First-principles data

Calculations on a carbon–nitrogen defect pair (C<sub>O</sub>–N<sub>O</sub>) in ferroelectric orthorhombic HfO<sub>2</sub> (charge 0, spin 1/2, on the O site with 4 Hf at a mean 2.18 Å and the O site with 4 Hf at a mean 2.18 Å, about C1 symmetry, nucleus: Hf with 6 O at 2.02 to 2.22 Å and 1 N at 2.41 Å, 3.62 Å from the atom with the most spin) with DD-PBE0 on HSE06 geometries (remark: the electron may be partly the host's own) yield a net spin on the atom (in its Voronoi cell) of 0.024 electrons.